Calculated properties

1. CuFeTi2 (P4/mmm): MACE-MPA-0 (machine-learned potential) G_H 43.22 GPa, modulus of elasticity (Hill average) 116.7 GPa, elastic constant C11 184.3 GPa, elastic constant C12 104.5 GPa, elastic constant C13 111.1 GPa, elastic constant C33 150.9 GPa
2. PbHfO4 (Cmmm): DFT (r2SCAN) G_H 79.04 GPa, modulus of elasticity (Hill average) 207.6 GPa, ν_H 0.313, longitudinal wave velocity of the polycrystalline aggregate 5.561 km s⁻¹, shear sound speed (polycrystalline) 2.900 km s⁻¹